Calculated properties

According to r2SCAN+rVV10, Nb2WS6 (C2/m) has a g(EF) of 0.34 per eV per atom.
At the r2SCAN+U level, MgNi2O4 (Pmmn) shows a g(EF) of 0.030 per eV per atom.
At the DFT (r2SCAN) level, Sr2Pd6GaAs (R-3m) shows a g(EF) of 0.11 per eV per atom.
According to DFT (r2SCAN), NbNi12Ge3 (P4/mmm) has a g(EF) of 0.22 per eV per atom.